* AgNb₂Te₄ (silver niobium telluride) (space group Pm, monoclinic): r2SCAN+rVV10 volumetric mass density 7.37 g/cm3, decomposition energy ΔEd (compound minus competing phases) 21 meV/atom, cohesive energy Ec 4.27 eV atom⁻¹, density of states at the Fermi level 0.43 per eV per atom
* Ca₂Au₆Si (calcium gold silicide) (space group Fm3̄m, cubic): DFT (r2SCAN) volumetric mass density 11.69 g/cm3, decomposition energy ΔEd (compound minus competing phases) 57 meV/atom, cohesive energy Ec 3.81 eV atom⁻¹, density of states at the Fermi level 0.32 per eV per atom
* HgZn₃Te₄ (mercury zinc telluride) (space group Pmn2₁, orthorhombic): r2SCAN+rVV10 volumetric mass density 6.36 g/cm3, decomposition energy ΔEd (compound minus competing phases) 9 meV/atom, cohesive energy Ec 2.41 eV atom⁻¹
* intermetallic FeCo₄ (space group I4/m, tetragonal): DFT (r2SCAN) volumetric mass density 8.80 g/cm3, decomposition energy ΔEd (compound minus competing phases) 84 meV/atom, cohesive energy Ec 4.72 eV atom⁻¹, density of states at the Fermi level 0.68 per eV per atom
* CuMg₄O₅ (copper magnesium oxide) (space group I4/mmm, tetragonal): DFT (r2SCAN) volumetric mass density 4.30 g/cm3, decomposition energy ΔEd (compound minus competing phases) 38 meV/atom, cohesive energy Ec 4.99 eV atom⁻¹, density of states at the Fermi level 0.09 per eV per atom
* Ni3Sn-type InNi₃: DFT (r2SCAN) volumetric mass density 9.52 g/cm3, decomposition energy ΔEd (compound minus competing phases) 51 meV/atom, density of states at the Fermi level 0.65 per eV per atom
* La₂MgNiO₆ (lanthanum magnesium nickel oxide) (space group C2/m, monoclinic): r2SCAN+U+rVV10 volumetric mass density 6.72 g/cm3, decomposition energy ΔEd (compound minus competing phases) -18 meV/atom
* intermetallic NaCuSn₂ (space group Cmcm, orthorhombic): DFT (r2SCAN) volumetric mass density 5.96 g/cm3, decomposition energy ΔEd (compound minus competing phases) 41 meV/atom, cohesive energy Ec 2.98 eV atom⁻¹, density of states at the Fermi level 0.27 per eV per atom
* Tm₃Cu₄Si₄ (thulium copper silicide) (space group Immm, orthorhombic): DFT (r2SCAN) volumetric mass density 8.19 g/cm3, decomposition energy ΔEd (compound minus competing phases) -11 meV/atom, density of states at the Fermi level 0.20 per eV per atom
* Sr2ZrO4 (space group P42/ncm): DFT (r2SCAN) volumetric mass density 5.08 g/cm3, decomposition energy ΔEd (compound minus competing phases) 14 meV/atom, cohesive energy Ec 6.35 eV atom⁻¹
* L10 FePd: OFR2 volumetric mass density 10.09 g/cm3, density of states at the Fermi level 0.61 per eV per atom
* scheelite-type KO₄Tc: DFT (r2SCAN) volumetric mass density 3.31 g/cm3, decomposition energy ΔEd (compound minus competing phases) -157 meV/atom, cohesive energy Ec 4.93 eV atom⁻¹
* Ni3Ti-type Pd₃Ti: DFT (r2SCAN) volumetric mass density 10.33 g/cm3, decomposition energy ΔEd (compound minus competing phases) -83 meV/atom, cohesive energy Ec 4.90 eV atom⁻¹, density of states at the Fermi level 0.31 per eV per atom